Q: What does r²SCAN give for V₂ThPbO₈ [I-4m2, No. 119]?
A: The maximum eigenvalue of the hole effective-mass tensor is 1.55 m_e, the separation ΔE between the top valence band and the next lower band at the hole band edge is 1.27 eV, the smallest splitting between the lowest and next conduction bands near the conduction band minimum is 0.39 eV, the smallest energy separation to the next band among states near the valence band maximum is 1.10 eV and the N_v*K* (electrons) is 0.9.

Task: estimate the GGA-PBEsol result for beta-PdH.
Answer: net magnetic moment μ 0.00 Bohr magnetons per atom

Q: What does HSE give for CdXe₃ [P6₃/mmc, No. 194]?
A: The calculated E_g (direct) is 4.11 eV.

Q: What does r2SCAN+rVV10, from the optical spectrum give for ordered PtGa₀.₅Al₁.₅ [P-4m2, No. 115]?
A: The conduction-electron plasma energy is 7.83 eV.

Q: What does r²SCAN give for La4BiO4(SO4)(OH)S2 [Pc]?
A: The heat of formation is -2.61 eV/atom.

Task: estimate the r²SCAN result for In₃SrGe [I4mm, No. 107].
Answer: mass per unit volume 6.04 g cm⁻³, E_coh 2.90 eV/atom and N(E_F) 0.301 per eV per atom

Task: estimate the HSE result for defect chalcopyrite HgGa2S4 [I-4].
Answer: net magnetic moment μ 0.00 Bohr magnetons per atom

Q: What does r²SCAN give for SnPtSe [Pca2₁, No. 29]?
A: The high-frequency dielectric constant is 20.47, the min ω_opt(Γ) is 82 cm-1 and the highest optical phonon frequency for q → 0 including the nonanalytic term is 218 cm-1.

Task: estimate the GGA-PBEsol result for Sc4PbCBi [I4mm].
Answer: calculated electronic band gap 0.00 eV

Task: estimate the r2SCAN+rVV10 result for PdNa₂Cl₅ [P-1, No. 2].
Answer: net magnetic moment μ 0.00 Bohr magnetons per atom

Task: estimate the r²SCAN result for UMgPb₂O₆ [R3, No. 146].
Answer: heat of formation -2.41 eV/atom

Q: What does r²SCAN give for K2Pb2Ge2O7 [P-3]?
A: The mass per unit volume is 5.43 g cm⁻³, the energy relative to competing phases is -49 meV/atom and the E_coh is 4.45 eV/atom.

Task: estimate the r2SCAN+rVV10 with independent particles and HSE06's gap result for InOI [Pmmn, No. 59].
Answer: ε_∞ (IPA) 4.73, polarization-dependent absorption edge shift 0.57 eV, theoretical maximum solar cell efficiency for a film 500 nm thick 10.1 % and α at λ = 589 nm 0.00 per μm

Q: What does r2SCAN+rVV10 give for Rh₂BaP₂ [I4/mmm, No. 139]?
A: The net magnetic moment μ is 0.00 Bohr magnetons per atom.

Q: What does perturbation theory (r2SCAN) give for sulvanite-type TaCu₃Te₄ (temperature: 300, bands: hse06, carriers: electrons, doping: 19)?
A: The AMSET input high-frequency relative permittivity is 8.4.

Q: What does r²SCAN give for AuSiAs [R3m]?
A: The net magnetic moment μ is 0.00 Bohr magnetons per atom.